CuSbTeS in P3m1 was studied in HSE, where its computed bandgap energy equals 1.2 eV.

Within HSE, SrAc2Si2O8 in R-3m is found to have a computed bandgap energy of 6.2 eV.

AgAlSe2 in P212121 was studied in HSE, where its computed bandgap energy equals 2.6 eV. Measurements on AgAlSe2 (chalcopyrite, I-42d) find a band gap of 2.55 eV.

Within r²SCAN+rVV10, AlSb in Pm-3n is found to have a computed bandgap energy of 0.9 eV. In experiments on AlSb (phase not stated), the band gap is 1.65 eV (77 K, indirect).

InO in I4/mmm was studied in r²SCANh, where its computed bandgap energy equals 1.7 eV.

BONH2 in P21/c was studied in HSE06+D3, where its computed bandgap energy equals 6.0 eV.

MgBeSe2 in I-42d was studied in HSE, where its computed bandgap energy equals 3.6 eV.

Ti2Po3O10 in P-1 was studied in HSE, where its computed bandgap energy equals 3.3 eV.

NaLi2PO4 in Pmn21 was studied in HSE, where its computed bandgap energy equals 7.3 eV.

Within r²SCAN+rVV10, Be2PN3 in Cmc21 is found to have a computed bandgap energy of 5.5 eV.

HfTiMoO7 in Cmcm was studied in HSE, where its computed bandgap energy equals 1.4 eV.

Mg2Ta2V2O9 in P-3c1 was studied in HSE, where its computed bandgap energy equals 1.9 eV.